{"compound": "tin lead silicide (Sn₃Pb₂Si₃)", "space_group": "Amm2", "system": "at 1 GPa", "method": "DFT-r2SCAN", "density of states within about 0.2 eV of the Fermi energy [states/eV per atom]": 0.096}
{"compound": "Ta2AuAl", "space_group": "Cmm2", "system": "on the lattice of Ta2AuZn", "method": "DFT-HSE06", "density of states within about 0.2 eV of the Fermi energy [states/eV per atom]": 0.340, "Fermi velocity averaged over the Fermi surface [10⁵ m/s]": 5.568}
{"compound": "intermetallic Y₃Ru₂Ga", "space_group": "P4/mmm", "method": "DFT-HSE06", "density of states within about 0.2 eV of the Fermi energy [states/eV per atom]": 0.392}
{"compound": "η-AuSn4", "space_group": "Ccce", "system": "+1.6% uniaxial strain along [100], other dimensions held", "method": "r2SCAN+SOC", "density of states within about 0.2 eV of the Fermi energy [states/eV per atom]": 0.422, "stress along the uniaxial loading direction (positive for tension) [GPa]": 1.390}